NbMo2Se2Te4 in P3m1, No. 156, at 4.5 GPa by r²SCAN+rVV10 => near-Fermi-level density of states (DOS, window half-width ≈ 0.2 eV) 0.403 states/eV per atom
V2GaC in R3m, No. 160 by PET-OMat-S (machine-learned potential) => volume 12.0 A^3/atom
SrCa3Ga2 in P4mm by DFT-PBEsol => volume 30.5 A^3/atom
Bi3SbSe2Te4 in R3m by HSE06+D3(BJ) => theoretical minimum direct band gap 0.645 eV, orientationally averaged effective hole mass (harmonic average) 0.099 m₀